formula, functional, remark, minimum bond length from adsorbed-species iridium to surface silicon [Å], shortest Ir(adsorbate)–Ir(surface) bond length [Å], minimum bond length from adsorbed-species chlorine to surface silicon [Å], minimum bond length from adsorbed-species chlorine to surface iridium [Å], "r_max(Ir–Cl), adsorbate-internal bonds [Å]"
IrCl3 on the Si-terminated IrSi(011) surface (axes b < a < c), rev-vdW-DF2, "a bond is so stretched that an adsorbate may be little more than its pieces; some starts fell apart, so it may be short-lived", 2.25, 2.73, 2.15, 2.58, 2.36